DFT results

At the DFT-r2SCAN level, tetragonal intermetallic Ag2InAl in P4/mmm shows a number of 3p electrons per aluminum atom in filled states of 2.5 and a centre of gravity of the occupied Al 3p states with respect to the Fermi energy of -3.95 eV. According to r²SCAN+U, monoclinic iron indium titanium oxide FeIn3Ti2O10 in P21 has an n-type DOS effective mass of 0.40 m_e, an effective density of states at the conduction band edge at 300 K of 6.3e+18 per cm³, a splitting between the lowest CB and the next like-spin CB of 0.20 eV, a hole effective mass of 4.4 m_e, a m_dh* of 6.4 m_e and an effective DOS N_v (T = 300 K) of 4.1e+20 per cm³. According to DFT-r2SCAN, tetragonal intermetallic Y2Cu7Al in P-4m2 has an Y 4d projected DOS at the Fermi level (states/eV per Y atom) of 0.87, a Cu 3d projected DOS at the Fermi level (states/eV per Cu atom) of 0.10 and an Al 3p projected DOS at the Fermi level (states/eV per Al atom) of 0.61. At the DFT-r2SCAN level, hexagonal niobium silver tin carbide Nb4AgSnC2 in P-6m2 shows a single-crystal elastic constant C11 of 276 GPa, a single-crystal elastic constant C12 of 110 GPa, a single-crystal elastic constant C13 of 120 GPa, a single-crystal elastic constant C33 of 255 GPa and a single-crystal elastic constant C44 of 53.7 GPa. According to DFT-r2SCAN, L12 Cu3Al in Pm-3m has an incompressibility of 152 GPa. According to DFT-r2SCAN, LaYNi2P2 in P-3m1 has a shear modulus of elasticity of 58.8 GPa, a modulus of elasticity of 152 GPa, a Poisson's ratio of 0.29, a ρ_calc of 6.29 g/cm^3, a bulk modulus of 121 GPa and an A_U of 0.13. According to DFT-r2SCAN, tetragonal palladium silicide Pd8Si in I4/mmm has a calculated band-gap energy of 0.00 eV. At the DFT-r2SCAN level, tetragonal intermetallic CaAg4Au4 in I4/mmm shows a formation energy per atom of -0.23 eV per atom. According to DFT-r2SCAN, Mg4Zn in I4/m has a mean Mg Bader volume of 16.2 Å3 and a mean Zn Bader volume of 38.0 Å3. At the DFT-r2SCAN level, tetragonal neodymium nickel antimonide NdNi2Sb2 in I4/mmm shows an intraband plasma frequency of 4.33 eV, a v_F,rms of 6.44 ×10⁵ m/s, a ρ_0 × λ of 17.3 ×10⁻¹⁶ Ω m², a smallest intraband plasma frequency of 4.16 eV, a maximum Drude plasma frequency of 4.65 eV and a ρ × λ (best axis) of 15.1 ×10⁻¹⁶ Ω m². At the DFT-r2SCAN level, La3Ir4P4 in Immm shows an average imaginary part of the interband relative permittivity (800–2500 nm) of 19. At the DFT-r2SCAN level, Ba2Pd4Al3 in Cmce shows a Ba 5d projected DOS at the Fermi level (states/eV per Ba atom) of 0.50, a Pd 4d projected DOS at the Fermi level (states/eV per Pd atom) of 0.18 and an Al 3p projected DOS at the Fermi level (states/eV per Al atom) of 0.54.